PBEsol predicts that the band of the skeletal bend at N bonded to two C and two Hf (mixed with the rock of CH3 bonded to N; the higher in wavenumber of 2 such; one mode per cell) at the reacting site after the step SiMe3(NMe2) → SiMe3* + NMe2* on bare monoclinic HfO2(-111) (1.3 nm² cell) (remark: not checked against measurements; the product may have lower forms; rough, from few k-points) has an infrared intensity (per cell, summed over both in-plane directions) of 0.1 km/mol. rev-vdW-DF2 predicts that the band of the twist of CH2 bonded to two C (one mode per cell) at the reacting site after the step O-H* + Si(nPr)Cl3 → O-Si(nPr)Cl2* + HCl on amorphous SiO2 surface with 4.1 OH groups per nm² (simulation cell of 1.5 nm²) (remark: not checked against measurements; one small patch, and a learned potential made the glass; the product may have lower forms) has an infrared intensity (per cell, field normal to the surface) of 0.1 km/mol. PBEsol predicts that the band of the antisymmetric Si-N stretch of NH bonded to two Si (mixed with the bend of NH bonded to two Si; one mode per cell) at the reacting site after the step N-H* + MoF6 → N-MoF5* + HF on (0001) surface of β-Si3N4 bearing 6.0 NH2 and 6.0 NH per square nanometer (simulation cell of 1.5 nm²) (remark: not checked against measurements; the product may have lower forms; less sure, as it couples to atoms that were held) has an infrared intensity (per cell, field normal to the surface) of 1.6 km/mol. PBEsol gives the band of the Ge-Cl stretch of Cl bonded to Ge (one mode per cell) at the reacting site before the step GeH4(g) + Cl* → GeH3* + HCl(g) (at a surface Ge atom next to Si) on Cl-capped (001) face of silicon with 2×1 periodicity (simulation cell of 2.4 nm²) (remark: not checked against measurements) an infrared intensity (per cell, field normal to the surface) of 7.7 km/mol.